Calculated properties

r2SCAN meta-GGA run on Ir1 Pd2 Sn3 Y3 (P-62m) finished: absorptive part of the interband relative permittivity at 0.5 eV = 14, absorptive part of the interband relative permittivity at 0.75 eV = 8.5, absorptive part of the interband relative permittivity at 1 eV = 10, absorptive part of the interband relative permittivity at 1.25 eV = 17, absorptive part of the interband relative permittivity at 1.5 eV = 25, absorptive part of the interband relative permittivity at 2 eV = 17
r2SCAN meta-GGA run on calcium ruthenium trioxide (CaRuO3) (R-3c) finished: absorptive part of the interband relative permittivity at 0.5 eV = 24, absorptive part of the interband relative permittivity at 0.75 eV = 5.6, absorptive part of the interband relative permittivity at 1 eV = 2.4, absorptive part of the interband relative permittivity at 1.25 eV = 1.1, absorptive part of the interband relative permittivity at 1.5 eV = 0.64, absorptive part of the interband relative permittivity at 2 eV = 1.8